First-principles data

With HSE06, we obtain for the (100) surface of Cu2InAlS2Se2 (C2) (5.5 Å film) a mean NN distance of 2.324 angstrom, a height difference between the highest and lowest nuclei in the film of 5.470 angstrom and a smallest interatomic separation of 2.185 angstrom.
With r2SCAN, we obtain for the (001) surface of Hf2TiN2 (C2/m) (16.9 Å film) a mean NN distance of 2.075 angstrom, a height difference between the highest and lowest nuclei in the film of 15.58 angstrom and a smallest interatomic separation of 1.882 angstrom.